Computed values

harmonic transition-state theory on rev-vdW-DF2 predicts that the reaction Ru(dmbd)(CO)3* → Ru(CO)3* + dmbd* on Ru(0001) precovered with 10.1 H per nm² (1.59 nm² cell, dmbd: 2,3-dimethylbutadiene) (remark: this method missed its lab check on clean surfaces' barriers; the search may have missed a lower arrangement of the layer; a lower path may have been missed; only an estimate, as no saddle converged; may be too fast, as any rise to the separated fragments isn't counted) has a log10 of the rate constant of the forward reaction in s⁻¹ at 200 °C of 4.3, a log10 of the rate constant of the forward reaction in s⁻¹ at 300 °C of 6.1, a log10 of the rate constant of the forward reaction in s⁻¹ at 400 °C of 7.4 and a log10 of the reactive sticking coefficient at 300 °C, neglecting site blocking by the layer of 0.0.